Sn_Al (site 2 of 2) in Al4C5Zr2 (R-3m) (25% Sn) was studied in r2SCAN, where its lattice constant a equals 3.377 Å, its lattice constant c equals 42.27 Å, its mean distance from the doped site to its 4 nearest neighbours equals 2.195 Å and its change in volume per atom equals 5.325 %. Within PBEsol, ordered Sn0.2Ge0.8Se0.4Te0.6 (Cm) is found to have a lattice constant a of 7.295 Å, a lattice constant b of 4.118 Å, a lattice constant c of 16.96 Å, a density of 6.249 g/cm³, a mean distance to the nearest neighbour of 2.754 Å and a β of the conventional cell of 97.61 °.